Computed values

| compound | space group | method | result |
|---|---|---|---|
| ordered Mg₀.₂₅Cd₀.₇₅Se | P4̄3m, cubic | r2SCAN+rVV10 and r2SCAN | stiffness coefficient c11 64.2 GPa; stiffness coefficient c12 47.7 GPa; stiffness coefficient c44 22.3 GPa |
| GaAlSe₃ | Cmc2₁, orthorhombic | r2SCAN+rVV10 and r2SCAN | stiffness coefficient c11 116 GPa; stiffness coefficient c12 17.9 GPa; stiffness coefficient c13 30.3 GPa; stiffness coefficient c22 39.7 GPa; stiffness coefficient c23 7.1 GPa; stiffness coefficient c33 150 GPa |
| InS | P-6m2 | r2SCAN+rVV10 and r2SCAN | stiffness coefficient c11 82.3 GPa; stiffness coefficient c12 29.7 GPa; stiffness coefficient c13 13.8 GPa; stiffness coefficient c33 34.1 GPa; stiffness coefficient c44 11.1 GPa |
| YCuZnP2 | P3m1 | r2SCAN | stiffness coefficient c11 199 GPa; stiffness coefficient c12 51.0 GPa; stiffness coefficient c13 51.3 GPa; stiffness coefficient c33 187 GPa; stiffness coefficient c44 35.0 GPa; stiffness coefficient c14 7.8 GPa |
| Lu2Ti2O7 | P21 | r2SCAN | stiffness coefficient c46 -0.6 GPa |
| CoAlCr₄S₈ | F4̄3m, cubic | r2SCAN and HSE06 | stiffness coefficient c11 146 GPa; stiffness coefficient c12 72.3 GPa; stiffness coefficient c44 51.6 GPa |
| InTaO₄ | I4₁md, tetragonal | r2SCAN | stiffness coefficient c11 427 GPa; stiffness coefficient c12 29.1 GPa; stiffness coefficient c13 155 GPa; stiffness coefficient c33 397 GPa; stiffness coefficient c44 85.3 GPa; stiffness coefficient c66 26.3 GPa |
| Na₂UTeO₇ | Ama2, orthorhombic | r2SCAN | stiffness coefficient c44 64.8 GPa; stiffness coefficient c55 40.1 GPa; stiffness coefficient c66 53.7 GPa |
| Ca₃In₂O₆ | Pmc2₁, orthorhombic | r2SCAN | stiffness coefficient c44 61.4 GPa; stiffness coefficient c55 40.4 GPa; stiffness coefficient c66 63.5 GPa |
| VP₂O₇ | Fdd2, orthorhombic | r2SCAN+U and HSE06 | stiffness coefficient c11 144 GPa; stiffness coefficient c12 42.3 GPa; stiffness coefficient c13 7.9 GPa; stiffness coefficient c22 159 GPa; stiffness coefficient c23 21.6 GPa; stiffness coefficient c33 59.3 GPa |
| ScInTe₃ | Cmc2₁, orthorhombic | r2SCAN+rVV10 and r2SCAN | stiffness coefficient c44 5.2 GPa; stiffness coefficient c55 20.5 GPa; stiffness coefficient c66 14.0 GPa |
| GaVO₄ | Pnc2, orthorhombic | r2SCAN | stiffness coefficient c11 385 GPa; stiffness coefficient c12 153 GPa; stiffness coefficient c13 134 GPa; stiffness coefficient c22 311 GPa; stiffness coefficient c23 137 GPa; stiffness coefficient c33 276 GPa |
| CuCrV₄O₁₂ | C2, monoclinic | r2SCAN+U and HSE06 | stiffness coefficient c44 28.9 GPa; stiffness coefficient c55 34.7 GPa; stiffness coefficient c66 46.0 GPa; stiffness coefficient c15 -1.2 GPa; stiffness coefficient c25 -5.5 GPa; stiffness coefficient c35 -2.5 GPa |
| defect chalcopyrite MgGa₂Se₄ | - | r2SCAN+rVV10 and r2SCAN | stiffness coefficient c16 1.7 GPa |
| Zn₂GaSbO₆ | R3, rhombohedral | r2SCAN | stiffness coefficient c15 10.4 GPa |
| half-Heusler TbNiSb | F-43m | r2SCAN | stiffness coefficient c11 210 GPa; stiffness coefficient c12 44.7 GPa; stiffness coefficient c44 50.7 GPa |
| GaAl₂P₃ | Cc, monoclinic | r2SCAN | stiffness coefficient c11 170 GPa; stiffness coefficient c12 54.6 GPa; stiffness coefficient c13 44.0 GPa; stiffness coefficient c22 170 GPa; stiffness coefficient c23 44.1 GPa; stiffness coefficient c33 181 GPa |
| YNbRh₂Sb₂ | Pmn2₁, orthorhombic | r2SCAN | stiffness coefficient c11 218 GPa; stiffness coefficient c12 87.9 GPa; stiffness coefficient c13 91.4 GPa; stiffness coefficient c22 201 GPa; stiffness coefficient c23 86.2 GPa; stiffness coefficient c33 217 GPa |
| C₂H₂CaO₄ | P4₃2₁2, tetragonal | r2SCAN+rVV10 and r2SCAN | stiffness coefficient c11 115 GPa; stiffness coefficient c12 10.8 GPa; stiffness coefficient c13 21.1 GPa; stiffness coefficient c33 37.1 GPa; stiffness coefficient c44 7.1 GPa; stiffness coefficient c66 3.7 GPa |
| ordered Mg₀.₇₅Hg₀.₂₅Se | Pmn2₁, orthorhombic | r2SCAN+rVV10 and r2SCAN | stiffness coefficient c44 13.4 GPa; stiffness coefficient c55 13.4 GPa; stiffness coefficient c66 14.7 GPa |
| ordered Cd₀.₂₅Zn₀.₇₅Se | Amm2, orthorhombic | r2SCAN+rVV10 and r2SCAN | stiffness coefficient c44 33.5 GPa; stiffness coefficient c55 32.6 GPa; stiffness coefficient c66 14.5 GPa |
| MgGaAlO₄ | P4₁22, tetragonal | r2SCAN | stiffness coefficient c11 349 GPa; stiffness coefficient c12 75.5 GPa; stiffness coefficient c13 156 GPa; stiffness coefficient c33 267 GPa; stiffness coefficient c44 137 GPa; stiffness coefficient c66 56.4 GPa |
| CdBeSe₂ | Cm, monoclinic | r2SCAN | stiffness coefficient c46 7.3 GPa |
| SrB₂Se₄ | Cc, monoclinic | r2SCAN | stiffness coefficient c46 -1.6 GPa |
| CsFe(HPO₄)F₂ | C222₁, orthorhombic | r2SCAN+U and HSE06 | stiffness coefficient c44 26.1 GPa; stiffness coefficient c55 34.6 GPa; stiffness coefficient c66 20.9 GPa |
| KBa₂P₅O₁₅ | Pc, monoclinic | r2SCAN | stiffness coefficient c11 72.5 GPa; stiffness coefficient c12 25.9 GPa; stiffness coefficient c13 34.7 GPa; stiffness coefficient c22 65.3 GPa; stiffness coefficient c23 31.7 GPa; stiffness coefficient c33 57.9 GPa |
| ordered Sr₀.₅Ca₀.₅CO₃ | Pmc2₁, orthorhombic | r2SCAN | stiffness coefficient c11 139 GPa; stiffness coefficient c12 26.9 GPa; stiffness coefficient c13 66.6 GPa; stiffness coefficient c22 154 GPa; stiffness coefficient c23 53.4 GPa; stiffness coefficient c33 104 GPa |
| Ta9VO25 | I-4 | r2SCAN | stiffness coefficient c11 317 GPa; stiffness coefficient c12 96.0 GPa; stiffness coefficient c13 122 GPa; stiffness coefficient c33 381 GPa; stiffness coefficient c44 55.6 GPa; stiffness coefficient c66 135 GPa |
| Sr₃Co₂TaO₉ | C2, monoclinic | r2SCAN+U and HSE06 | stiffness coefficient c44 58.3 GPa; stiffness coefficient c55 81.8 GPa; stiffness coefficient c66 60.6 GPa; stiffness coefficient c15 14.5 GPa; stiffness coefficient c25 9.1 GPa; stiffness coefficient c35 5.7 GPa |
| TaSb₃O₈ | Pc, monoclinic | r2SCAN | stiffness coefficient c44 58.0 GPa; stiffness coefficient c55 48.7 GPa; stiffness coefficient c66 111 GPa; stiffness coefficient c15 0.6 GPa; stiffness coefficient c25 2.6 GPa; stiffness coefficient c35 1.2 GPa |
| Ca₃Ru₂O₇ | Cmc2₁, orthorhombic | PBEsol+U | stiffness coefficient c44 70.2 GPa; stiffness coefficient c55 59.0 GPa; stiffness coefficient c66 97.8 GPa; stiffness coefficient c15 8.1 GPa; stiffness coefficient c25 2.2 GPa; stiffness coefficient c35 -2.1 GPa |
| PdP₂S₆ | C2, monoclinic | r2SCAN+rVV10 and r2SCAN | stiffness coefficient c44 5.2 GPa; stiffness coefficient c55 7.8 GPa; stiffness coefficient c66 35.9 GPa; stiffness coefficient c15 -0.5 GPa; stiffness coefficient c25 -0.7 GPa; stiffness coefficient c35 0.2 GPa |